We ran DD-PBE0 on HSE06 geometries on a vacancy of Si next to interstitial H in 3C-SiC (space group F-43m) (3C polytype, charge 0, spin 3/2, about C3v symmetry, nucleus: Si with 4 C at 1.85 to 1.90 Å, 1.85 Å from the atom with the most spin, mean of 3 alike) (remark: a state with opposed spins is lower; not HSE06's ground state; the isotropic part lacks core polarization) and found that its ²⁹Si isotropic hyperfine coupling constant is 10.1 MHz and its anisotropic part b of the silicon-29 hyperfine interaction (where A∥ = a + 2b) is 0.12 MHz.
We ran r²SCAN-D4/SMD//B3LYP-D4 on Ge–H bond cleavage by F⁻ in the germanium cluster model GeH(GeH$_{3}$)(OH)–H in aqueous solution (associative attack at 1 molar etchant, with 3 more water molecules included explicitly) (remark: this method missed its lab check) and found that its complexation free energy at 25 °C (reactant complex minus separated reactants) is 22.6 kJ mol⁻¹, its G$_{rel}$ of the 1st TS (forming Ge–F bond, 25 °C, zero at separated reactants) is 104.9 kJ mol⁻¹, its ΔG for forming the first intermediate, an adduct, from the separate reactants at 25 °C is 58.0 kJ mol⁻¹, its Gibbs energy of the 2nd intermediate with respect to the infinitely separated reactants at 25 °C (bond ruptured, new group attached to the centre) is 128.7 kJ mol⁻¹ and its G$_{rel}$ of the product complex (25 °C, reference: infinitely separated reactants) is 21.9 kJ mol⁻¹.
When the solution-phase equilibrium H$_{3}$SiO$_{4}$⁻ + [Fe(H$_{2}$O)$_{6}$]²⁺ ⇌ [Fe(H$_{3}$SiO$_{4}$)(H$_{2}$O)$_{5}$]⁺ + H$_{2}$O (solvent: water) (ligand, in any protonation state: silicate) is calculated with PBE0-D3(BJ)/SMD//B3LYP-D4 with 12 explicit outer waters (remark: the same calculation in ωB97M-V/SMD missed its lab check; the method's mean absolute error on like measurements is 2.2 log units), the log10 K$_{assoc}$ at T = 25 °C is 3.0.
We ran rev-vdW-DF2 on CCHCHCCC on Ru(10-11) and found that its nearest-neighbour C_ads–Ru_surf distance is 2.06 Å, its longest C–C bond in the adsorbed species is 1.45 Å and its r(C–H) within the adsorbate is 1.09 Å.
We ran hybrid DFT (HSE06) on V_O with 2 N substituting for 2 adjacent O, near the amorphous Al$_{2}$O$_{3}$/amorphous InGaZnO$_{4}$ interface (in the amorphous InGaZnO$_{4}$, 2.4 Å away from interface 1) (remark: one site in one model; the glass itself may hold the carrier; a nearby site is lower; a lower state of another sort isn't counted; the defect moves or rebonds away from this site; includes a wider rearrangement of the stack; this method missed its lab check) and found that its (+4/+3) charge transition level above the VBM of amorphous InGaZnO$_{4}$ is 2.26 eV, its (+4/0) charge transition level above the VBM of amorphous InGaZnO$_{4}$ is 2.32 eV and its (+3/0) charge transition level above the VBM of amorphous InGaZnO$_{4}$ is 2.33 eV.
We ran transition-state theory on r²SCAN+rVV10 on the reaction O-H* + AlMe2(OiPr) → O-AlMe2* + iPrOH (AlMe2(OiPr) = isopropoxodimethylaluminium) on amorphous HfO$_{2}$ film surface with an areal OH density of 6.7/nm² (lateral cell area 1.19 nm², under 10 Pa of gas) (remark: this method missed its lab check on sticking probabilities; includes a rearrangement of the surface; one patch of a glass that a learned potential made) and found that its log10(r$_{net}$ / s⁻¹) per site at 150 °C, competing reactions neglected is 4.4, its log10(r$_{net}$ / s⁻¹) per site at 250 °C, competing reactions neglected is 4.3, its log10(r$_{net}$ / s⁻¹) per site at 350 °C, competing reactions neglected is 4.3 and its log10(r$_{net}$ / s⁻¹) per site at 450 °C, competing reactions neglected is 4.3.
We ran ωB97X-D3(BJ) on gaseous Pd(OH)⁻ (singlet, anion of: hydroxopalladium) and found that its Hirshfeld charge on Pd is -0.37 e and its sum of Hirshfeld atomic charges over the OH ligand is -0.63 e.
When the first transition state in the aqueous cleavage of the Si-Si bond of SiHF-Si on an edge of a ten-atom cage cut from silicon and capped with H, as on a (100) face (a cluster model of silicon) by OH⁻ (3 further explicit waters, etchant at 1 mol/L, associative path; at this point: Si-O forms and 2 H transfers) is calculated with B3LYP-D4/C-PCM, the Si–Si(leaving group) distance is 2.346 Å, the imaginary frequency (absolute value) is 898 1/cm, the bond-forming Si–O distance is 2.667 Å and the angle between the incoming and leaving groups at the reaction center is 84 deg.
We ran r²SCAN+rVV10 on the reaction O-[C4H12NSi]* + TiCl4 → O-TiCl3* + [C4H12NSi]Cl* at a full inhibitor layer of bis(dimethylamino)dimethylsilane (bound by SiMe2(NMe2)2 + H* → SiC4H12N* + C2H7N; 2.0 per nm²) on amorphous TiO$_{2}$ film surface with an areal OH density of 4.1/nm² (A = 1.46 nm² per cell) (remark: one patch of a glass that a learned potential made) and found that its reacting Si-Cl distance at the transition state is 2.34 Å, its reacting Ti-O distance at the transition state is 1.88 Å, its reacting Si-O distance at the transition state is 2.03 Å and its reacting Ti-Cl distance at the transition state is 2.58 Å.
When gaseous AlMe2(AsH3) (name: (arsine)dimethylaluminium) is calculated with PBE0-D3(BJ)//ωB97X-D3(BJ) (remark: not checked against measurements), the IP_vert is 6.16 eV, the adiabatic IP is 5.34 eV, the vertical electron affinity (VEA) is 0.29 eV, the adiabatic electron affinity EA_ad is 0.68 eV and the vertical detachment energy of the anion is 0.94 eV.
When an Ir atom occupying an Al lattice site in w-aluminum nitride (defects of charge +2 at 1×10²⁰ cm⁻³, 300 K, single-mode relaxation time approximation, no scattering by free electrons or holes) is calculated with PBEsol (partly with r²SCAN force constants) + T-matrix and Boltzmann transport (remark: the same calculation in r2SCAN missed its lab check on dopants that give free carriers; the defect's scattering is probably a little low; from a small supercell, whose images affect the defect strongly), the phonon frequency at 50% cumulative lattice thermal conductivity is 6.5 THz and the Λ$_{ph}$ at 50% cumulative κ$_{ph}$ is 44 nm.
When an O atom (bonded to 2 In and 1 Ga; 3.90 Å from the defect) at interstitial H (charge -1; as a hydroxyl; nearest metals In at 2.6 Å, In at 2.8 Å, Ga at 2.9 Å, Ga at 3.0 Å and Ga at 3.4 Å) in non-crystalline In-Ga oxide of metal composition In:Ga = 1:2 is calculated with HSE06 on r²SCAN geometries (remark: such values missed their lab check; a learned potential made the glass; metals trap two of the electrons, and in HSE06 such forms are almost never as stable as charge +1), the ¹⁷O quadrupole coupling C_Q (eQV_zz/h) is 5.95 MHz.
We ran r²SCAN+rVV10 on monoclinic (P21/c) ZrO2 with Y on 6.25% of the cation sites and compensating vacancies on 1.56% of the O sites, with the dopants filling adjacent cation planes in turn, normal to the polar phase's c axis (stress-free, Zr30Y2O63 cell) and found that its mean BEC of Y is 3.95 e, its mean BEC of Zr is 5.26 e and its mean BEC of O is -2.63 e.
We ran PBEsol on HSE06 geometries on a vacancy–Al defect pair (Va$_{\mathrm{O}}$–Al$_{\mathrm{Hf}}$) in ordered Hf$_{0.5}$Zr$_{0.5}$O$_{2}$ (space group Pc) (polar orthorhombic phase, Hf and Zr in alternate (001) planes, charge 0, spin 1/2, on the O site with 2 Hf and 2 Zr at a mean 2.19 Å, about C1 symmetry, nucleus: Zr with 6 O at 2.04 to 2.28 Å, 3.45 Å from the atom with the most spin) (remark: hardly checked against measurements for such a metal; the orbital term is left out, and may be large; the isotropic part lacks core polarization) and found that its axial hyperfine parameter b of ⁹¹Zr (defined by A∥ = a + 2b) is -8.45 MHz.
When the reaction Mo(NMe2)4 → C8H23MoN4* + H* (by C-H scission; Mo(NMe2)4 = tetrakis(dimethylamido)molybdenum) at a full inhibitor layer of acetylacetone (enol) (bound by Hacac → C5H7O2* + ½ H2; 2.7 per nm²), less one molecule per cell, on bare W(110) slab (A = 1.48 nm² per cell) is calculated with optB88-vdW//r²SCAN+rVV10 (remark: not checked against measurements; an unconfirmed saddle; its electronic state is in doubt), the ΔE‡ (from the adsorbed state) is 0.72 eV.
We ran a collision-limit estimate on ωB97M-V//PBE0-D3(BJ) on the gas-phase reaction [InCl2(OMe)]2 → 2 InCl2(OMe) (remark: not checked against measurements) and found that its log10 of the upper-bound first-order rate constant (s⁻¹) in the high-pressure limit at 200 °C is -6.1, its log10 of the upper-bound first-order rate constant (s⁻¹) in the high-pressure limit at 300 °C is -1.4 and its log10 of the upper-bound first-order rate constant (s⁻¹) in the high-pressure limit at 400 °C is 1.8.
When a single Ru adatom on the Mo(110) surface alloy with 25 at.% Mg in the outermost layer is calculated with r²SCAN+rVV10 (remark: not checked against measurements; the added element's arrangement is assumed), the lowest-barrier direction's hop activation energy is 1.736 eV and the exchange diffusion barrier with a surface atom is 1.707 eV.
We ran ωB97M-V//ωB97X-D3(BJ) on the gas-phase dissociation GaMe(iBu) → Ga(iBu) + CH3 (remark: not checked against measurements) and found that its energy required to break the bond at T = 0 K is 1.45 eV.
We ran HSE06 on r²SCAN geometries on the antiphase boundary with (110) as its boundary plane in zinc telluride (space group F-43m) (laterally shifted from the ideal geometry, under 2% biaxial tension in the fault plane) (remark: not checked against measurements) and found that its fault energy per unit area is 1176 mJ/m².
We ran TASK on r²SCAN geometries on SiGe:Bi (F-43m, N_Bi = 2.2×10²⁰ cm⁻³, 0.926% of Si sites) (periodically doped ordered alloy, neutral impurities, r2SCAN cell parameters from before doping, excluding SOC) (remark: the same calculation in HSE06 missed its lab check) and found that its calculated bandgap shift of the undoped host with the same number of added electrons and a uniform compensating background is -0.008 eV, its electron optical effective mass (undoped host, same electron concentration, jellium background) is 0.306 mₑ and its unscreened plasma energy E$_{p}$ of the undoped host with an equal conduction-electron density on a uniform positive background is 0.989 eV.
When the bond-breaking step that turns adsorbed CHOH into adsorbed HCO plus hydrogen adatom on Al/Ni-terminated NiAl(110) is calculated with rev-vdW-DF2, the breaking O-H bond distance at the TS is 1.35 Å, the imaginary frequency of the transition state (magnitude, rigid slab) is 1203 1/cm, the net atomic Bader charges summed over the adsorbate in the transition state is -1.28 e and the ΔZPE‡ (forward) is -0.19 eV.
We ran PBE0-D3(BJ) on r²SCAN+rVV10 geometries on one NH3 molecule in organosilicate glass (SiCOH) with one methyl group to each Si (modelled as Si22C22O33H66) (remark: not checked against measurements; the glass is a bond-switching model; in some cells what the saddle joins is unconfirmed, or the barrier is only a lower bound for its path, or a lower path may be missing, or one of the path's saddles is unconfirmed, so the barrier may be too low, or the top is approximate, as no saddle converged, or the gas only turns or shifts at the saddle) and found that its 5-cell median of the bottleneck energy on the easiest permeation path through the glass, relative to the permeant in vacuum is 0.00 eV and its median diffusion barrier over 5 cells (highest point on the lowest-barrier path through the glass, relative to the lowest-energy site) is 0.38 eV.
When O at an interstitial site in amorphous In-Ga-Zn oxide (In:Ga:Zn = 1:2:1 at. ratio) (at a site where it rests at charge 0 as a peroxide ion, with O bonded to Zn at 2.00 Å, Zn at 2.03 Å, Zn at 2.14 Å, and O bonded to Ga at 2.03 Å, Fermi level at the conduction band minimum, against ½O2) is calculated with DFT (r2SCAN) (remark: a learned potential made the glass; not checked against measurements, and a related check on crystals missed; one site in one model), the ΔE$_{f}$ (charge 0) is 0.71 eV and the ΔE$_{f}$ (charge -2) is -0.95 eV.
When sphalerite-type GaN with Sr and Sn occupying 8.33% and 8.33% of the cation sublattice, respectively (zero external stress, random alloy modelled by one Ga$_{40}$Sr$_{4}$Sn$_{4}$N$_{48}$ SQS) is calculated with HSE06 on r²SCAN+rVV10 geometries (remark: not checked against measurements), the VBM relative to wurtzite, aligned at the anions is 0.08 eV and the conduction band minimum relative to that of the wurtzite phase, anion-aligned is -0.12 eV.
When a surface Cu atom (bonded to 9 Cu, and to Ge of the adsorbate; level with the adsorbate-free surface's top heavy atom; one of 2 alike) beside reacted GeH4 (split into GeH3 (on Cu) and H (on Cu)) on Cu(111) (clean surface) (coverage = 1.14/nm2) is calculated with r²SCAN+rVV10 (remark: other products may be lower), the smallest bond length d(Cu–Cu) is 2.48 Å, the maximum Cu–Cu bond length is 2.57 Å and the Cu(surface)-Ge(adsorbate) bond distance is 2.56 Å.
We ran harmonic transition-state theory on RPBE//rev-vdW-DF2 on SiF$_{3}$I* -> SiF$_{3}$* + I* on PtSi(011) with Si termination, in the b < a < c setting (remark: the reactant is unbound in this method, so this means little) and found that its log10 k$_{f}$(200 °C) in s⁻¹ is 7.0, its log10 k$_{f}$(300 °C) in s⁻¹ is 7.9 and its log10 k$_{f}$(400 °C) in s⁻¹ is 8.6.
We ran r²SCAN + spin-orbit coupling on MoAl$_{5}$ (space group R-3c) (remark: not checked against measurements) and found that its total EPC strength λ is 0.308, its transport electron-phonon coupling constant λ$_{tr}$ along a is 0.305, its c-axis transport electron–phonon coupling constant is 0.344 and its Allen-Dynes logarithmic average phonon frequency is 27.5 meV.
When MoO2Cl2 adsorbed on a full inhibitor layer of trichloro(propyl)silane (bound by Si(nPr)Cl3 + H* → SiC3H7Cl2* + HCl; 2.7 per nm²), less one molecule per cell, on amorphous Al$_{2}$O$_{3}$ film surface with an areal OH density of 7.2/nm² (A = 1.11 nm² per cell) is calculated with rev-vdW-DF2//r²SCAN+rVV10 (remark: not checked against measurements; one patch of a glass that a learned potential made; the slab has a lower form), the molecular adsorption energy (negative if bound) is -0.92 eV.
When the gas-phase dissociation BMe(OEt)⁺ → B(OEt) + CH3⁺ is calculated with ωB97M-V//ωB97X-D3(BJ) (remark: not checked against measurements), the 0 K dissociation energy is 6.59 eV.
We ran r²SCAN-D4//ωB97X-D3(BJ) on ScI$_{2}$(OH)(g) dissociating to ScI$_{2}$(g) and OH(g) (remark: not checked against measurements) and found that its energy required to break the bond at T = 0 K is 5.56 eV.
When SiMe3(NMe2) adsorbed on amorphous InGaZnO4 with 6.9 OH per nm² (molecular adsorption, coverage 0.86 nm⁻²) is calculated with r²SCAN+rVV10 (remark: not checked against measurements; one small patch, and a learned potential made the glass; the surface is metastable, as it has a lower form), the electronic adsorption energy ΔE$_{ads}$, exothermic negative is -1.02 eV.
When the cleavage of the Ga–O bond in the Ga(OH)$_{2}$(H$_{2}$O)–OIn(OH)$_{2}$(H$_{2}$O) cluster (a model of In, Ga, Zn or Sn oxide, e.g. IGZO or ITO) by aqueous HCl (reactants plus 3 explicit H2O, preformed etchant complex conc. 1 M, incoming group attaches to the metal first) is calculated with ωB97M-V/SMD//B3LYP-D4 (remark: this method missed its lab check; in ωB97M-V/SMD it lies below a neighboring minimum, so is no barrier from that side; includes the metal's uptake of water; the metal may hold too few waters; forms with a further bridge, which can be much lower, were left out), the Gibbs free energy of TS2 (Ga–O bond cleavage) relative to the separated reactants at 25 °C is -65.1 kJ mol⁻¹.